DFT results

MgTiCl₆ (magnesium titanium chloride) (P3, trigonal) by MS2 (remark: doubtful: it includes the strain energy of another functional's geometry) -> E − E(R3̄ ordering) 26.43 meV per atom
CdHfO₃ (cadmium hafnium oxide) (R32, rhombohedral), R3 ordering, 12% unlike pairs by LDA (remark: doubtful: it includes the strain energy of another functional's geometry) -> E − E(R3̄ ordering) 172.0 meV per atom
CdHfF₆ (cadmium hafnium fluoride) (P3̄, trigonal) by WC (remark: doubtful: it includes the strain energy of another functional's geometry) -> E − E(R3̄ ordering) 147.4 meV per atom
CrGaF₆ (chromium gallium fluoride) (P3̄, trigonal) by PBEsol+U (remark: doubtful: it includes the strain energy of another functional's geometry) -> E − E(R3̄ ordering) 0.134 meV per atom
HfCuF₆ (hafnium copper fluoride) (P3̄, trigonal) by r2SCAN (remark: doubtful: it includes the strain energy of another functional's geometry) -> E − E(R3̄ ordering) 137.8 meV per atom
Ti₃CoS₆ (titanium cobalt sulfide) (R3, rhombohedral), R3 ordering, 45% unlike pairs by PET-OMat-S (machine-learned potential) -> E − E(R3̄ ordering) 41.23 meV per atom
MoSbF₆ (P3̄, trigonal) by HSE06 (remark: not the ground state; doubtful: it includes the strain energy of another functional's geometry) -> E − E(R3̄ ordering) 33.35 meV per atom
ZnIrBr₆ (zinc iridium bromide) (P3̄, trigonal) by SG4 (remark: doubtful: it includes the strain energy of another functional's geometry) -> E − E(R3̄ ordering) -21.39 meV per atom
Hf₆NO (P3̄, trigonal) by AM05 (remark: doubtful: it includes the strain energy of another functional's geometry) -> E − E(R3̄ ordering) 4.392 meV per atom
CdIn₂SiO₆ (R3, rhombohedral), R3 ordering, 38% unlike pairs by PBEsol -> E − E(R3̄ ordering) 9.623 meV per atom
CuAlF₆ (copper aluminum fluoride) (P3, trigonal) by r2SCAN (remark: doubtful) -> E − E(R3̄ ordering) 33.51 meV per atom
ZnSnCl6 (P-3) by PBEsol -> E − E(R3̄ ordering) -2.157 meV per atom